First-principles data

Q: What does RPA@r²SCAN give for AlGaNi3V [P4mm] (remark: doubtful: it includes the strain energy of another functional's geometry)?
A: The E_form is -0.36 eV per atom.

Task: estimate the WC result for Nb2Fe3Al [P4/mmm].
Answer: E_form -0.24 eV per atom

Q: What does HSE give for InAu2Sb [P4/mmm] (remark: doubtful: it includes the strain energy of another functional's geometry)?
A: The E_form is -0.07 eV per atom.

Q: What does HSE give for S3Sn2Te3Zr [P3m1] (remark: doubtful: it includes the strain energy of another functional's geometry)?
A: The E_form is -0.59 eV per atom.

Task: estimate the GGA-PBEsol result for Co2Ge3La2PbSi2 [Ima2].
Answer: E_form -0.58 eV per atom

Q: What does r²SCAN+rVV10 give for Sr4Hf3TiO11 [Pm] (remark: doubtful: it includes the strain energy of another functional's geometry)?
A: The E_form is -3.49 eV per atom.

Q: What does r²SCAN give for W2Cr3N5 [P-6m2]?
A: The E_form is -0.35 eV per atom.

Task: estimate the r²SCAN result for Al5Co2NiPtRu [Amm2].
Answer: E_form -0.69 eV per atom